We ran G0W0@r2SCAN + r2SCAN+rVV10 relaxation energies on Au_Mo in orthorhombic molybdenum(VI) oxide (remark: spin-orbit coupling matters here, and is left out; less sure for a partly filled d or f shell; a charge may not be stable; an unsure finite-size correction; the carriers may be the host's own; the host's gap is unsure; not converged with the cell's size; not checked against measurements) and found that its transition level above valence band (-4/-5) is 3.24 eV.